* α-ditantalum carbide [P-3m1, trigonal], -2% biaxial strain parallel to (0001): MS2 density of electronic states g(E) within roughly 0.2 eV on either side of the Fermi level 0.215 states/eV per atom, strain energy 21.35 meV atom⁻¹, direction-averaged in-plane stress σip (positive for tension) -12.67 GPa